compound; case; theory; remark; result
alpha-cristobalite SiO2 (101) surface, single silanol coverage 4.9 /nm²; "reaction O-Sn(NMe2)3* + O3 → O-Sn(NMe2)2(NMeCH2-OOOH)* (oxidant's insertion; following O-H* + Sn(NMe2)4 → O-Sn(NMe2)3* + HNMe2; the grafted Sn is bonded to one O of the surface), A = 1.63 nm² per surface cell"; RPBE//r²SCAN+rVV10; not checked against measurements; "energy of the product relative to the separated reactants -1.32 eV; reaction energy for the lowest-energy site found, from separated reactants to product -1.59 eV"
a-Si3N4 with an areal density of 4.3 per nm² for NH2 and 4.3 per nm² for NH; reaction N-H* + EtI → N-C2H5* + HI (EtI = iodoethane), A = 1.16 nm² per cell; r²SCAN+rVV10; "not checked against measurements; its edge-sharing tetrahedra may be unusually reactive; one patch of a glass that a learned potential made; the slab has a lower form"; overall energy change of reaction from isolated reactants to isolated products 0.26 eV